Crystal	Theory	Remark	Substitution energy of Mg for Si relative to bulk Mg and bulk Si [eV]	E_seg (vs. equivalent site 4.6 Å deep, negative when this site is preferred) [eV]
Mg in place of one Si atom 3.0 Å below the Si-terminated NiSi2(111) surface	rev-vdW-DF2	this method missed its lab check on pure metals	-0.45	-0.08